Simulation summary

interstitial O near the interface of monoclinic HfO2(001) on amorphous SiO2 (6.3 Å into the monoclinic HfO2 from interface 1, bonded to 3 Hf + 1 O at charge +2, bonded to 3 Hf at charge -2) was studied in TASK (remark: one site in one model; the defect moves or rebonds away from this site; its depth differs with its charge; the same calculation in HSE06 missed its lab check), where its E(0/-2) − E_v, m-HfO2 equals 1.56 eV.